First-principles data

| compound | symmetry | system | theory | theoretical band gap [eV] | measured |
|---|---|---|---|---|---|
| monoclinic Cd2S6SeTeZn6 | Pm, No. 6 | (100) in-plane biaxial strain of +1% | HSE06@PBE | 1.50 | - |
| LaAgTi2O6 | P4/mmm | +3.6% biaxial strain in the (001) plane | DFT-r2SCAN | 2.09 | - |
| rhombohedral La4O9Y2 | R3, No. 146 | (0001) in-plane biaxial strain of -0.5% | B3LYP+D3(BJ)-ATM | 5.94 | - |
| trigonal BaK2MgO8P2 | P-3m1, No. 164 | - | HSE06@PBE | 7.34 | - |
| rhombohedral Ni2OSe | R-3m, No. 166 | - | DFT-PBEsol | 0.00 | - |
| monoclinic CdO6Sn5 | Pm, No. 6 | under 2.5 GPa | revTPSS | 0.00 | - |
| orthorhombic tridymite (O2Si) | C2221, No. 20 | - | HSE06@PBE | 7.42 | O2Si (hexagonal, P3121): band gap = 8.9 eV (direct) |
| Ba3Hf2SnO9 | Pmmm | on the lattice of Ba3Ti2SnO9 | DFT-HSE06 | 4.71 | - |
| KEuAg2As2 | P-3m1 | - | DFT-PBEsol | 0.00 | - |
| tetragonal InN4Sc2Y | I-4m2, No. 119 | (001) in-plane biaxial strain of +1.5% | GW (G0W0 from PBE) | 1.56 | - |
| rhombohedral AlN2W | R-3m, No. 166 | - | DFT-PBEsol | 0.00 | - |
| orthorhombic HfO4Ti | Cmmm, No. 65 | - | DFT-HSE06 | 3.55 | HfO4Ti (orthorhombic, Pbcn): optical gap = 3.42 eV (film, annealed, indirect allowed transition, XPS Hf:Ti 0.38:0.62, optical absorption) |